DFT results

ωB97M-V/C-PCM//B3LYP-D4 predicts that the aqueous cleavage of the Si-O bond of Si(OH)3-OPO(OH)2 (a cluster model of phosphosilicate glass) by F⁻ with NH4⁺ (3 further explicit waters, etchant at 1 mol/L, its parts already together, associative path) (remark: this method missed its lab check) has a Gibbs energy change ΔG for forming the prereaction complex from the separated reactants at 25 °C of -27.2 kJ mol⁻¹, an activation free energy from the separated reactants to the first transition state (Si–F bond formation) at 25 °C of 5.6 kJ mol⁻¹, a Gibbs free energy of the intermediate (adduct) relative to the separated reactants at 25 °C of -44.5 kJ mol⁻¹, a Gibbs free energy of TS2 (Si–O bond cleavage) relative to the separated reactants at 25 °C of -26.6 kJ mol⁻¹ and a relative free energy of the product complex (PC) at 25 °C, with the sum of the isolated reactants set to zero of -47.6 kJ mol⁻¹.
ωB97X-D3(BJ) gives the gas-phase oxidative addition Ir(hfac)(CO) + HCl -> IrH(hfac)Cl(CO) (hfac = hexafluoroacetylacetonate) (hfac: hexafluoroacetylacetonate) a ΔSr(T = 298 K, P = 1 bar) of -143.4 J/(mol K) and a zero-point energy correction to the reaction enthalpy of 8.8 kJ mol⁻¹.
r²SCAN on HSE06 geometries gives a B_{Al}-Li_{Al} pair in aluminum nitride (charge 0, spin 1, about C1 symmetry, nucleus: N with 1 B at 1.61 Å, 2 Al at 1.96 to 1.98 Å and 1 Li at 2.33 Å, with the most spin) (remark: in a test radical the isotropic part was over 25% off the all-electron value) a ¹⁴N isotropic hyperfine coupling constant of 24.2 MHz and a dipolar hyperfine coupling T of ¹⁴N (A∥ = A_iso + 2T) of 17.6 MHz.
DFT-HSE06 gives Cl on O's site in monoclinic ZrO2 (space group P21/c) (on the O site with 3 Zr neighbours at a mean 2.09 Å, net spin 0 μB at charge +3 and 1 μB at charge +2, in a metastable form at charge +2) (remark: it has rearranged away from the named sites; the same atoms are lower as another defect; one charge is never the lowest (negative U)) a (+3/+2) thermodynamic transition level above the valence band edge of 0.80 eV and a (+3/+2) thermodynamic transition level below the conduction band edge of 4.49 eV.